Simulation summary

formula; system; functional; remark; Ru 3d5/2 core-level binding energy (CLBE, Fermi-level reference, aligned to one measured peak) [eV]; Ru 3d5/2 binding energy shift relative to the substrate peak [eV]; initial-state Ru 3d5/2 chemical shift referenced to the substrate signal [eV]; final-state (screening) contribution to the Ru 3d5/2 binding energy shift from the substrate line [eV]
Ru(0001) with one hcp-bound O atom per four top-layer Ru atoms (2×2 periodicity); "surface Ru atom (bonded to H and 9 Ru, and to Si of the adsorbate; 1.1 Å below the adsorbate-free surface's top heavy atom; one of 3 alike) beside reacted trisilylamine (split into H4NSi3 (on O and Ru) and 5 × H (on Ru)), coverage 0.99 per nm²"; r²SCAN ΔSCF on r²SCAN+rVV10 geometries; "its lab check passed, but had no case like this; other products may be lower"; 279.73; -0.26; -0.34; 0.08